DFT results

AlN [P63mc], ordered alloy with C on 1 of 8 N sites, wurtzite structure, neutral Al8N7C cell of symmetry Cm, in shear on (10-10) along [-12-10], other stresses relaxed / r²SCAN (remark: the cell distorts with no load, and only one orientation of that was followed) / magnetic moment (per 16-atom cell, at 17.5% shear strain) 1 μB / magnetic moment (per 16-atom cell, at 21% shear strain) 0.98 μB / magnetic moment (per 16-atom cell, at 22.8% shear strain) 0.95 μB / magnetic moment (per 16-atom cell, at 24.5% shear strain) 0.84 μB
cubic nickel [Fm-3m], under (001)[100] shear, all other stress components relaxed / GGA-PBEsol / magnetic moment (per 1-atom cell, at 0% shear strain) 0.62 μB / magnetic moment (per 1-atom cell, at 1.4% shear strain) 0.62 μB / magnetic moment (per 1-atom cell, at 3.5% shear strain) 0.62 μB / magnetic moment (per 1-atom cell, at 7% shear strain) 0.62 μB / magnetic moment (per 1-atom cell, at 10.5% shear strain) 0.62 μB / magnetic moment (per 1-atom cell, at 12.2% shear strain) 0.62 μB